Calculated properties

Compound & Symmetry & Case & Theory & Result \\
\hline
ordered Hg0.5Zn0.5S0.5Se0.5 & #160 & -1.5% biaxial strain parallel to (0001) & r2SCAN & E(ε) − E(0) 3.402 meV per atom; ⟨σ∥⟩ (tension positive) -1.512 GPa \\
AgHg2InTe2Se2 & #42 & - & HSE06 & excess enthalpy over a mechanical mixture of I-42m AgHg2InSe4 and I-42m AgHg2InTe4 11.71 meV per atom \\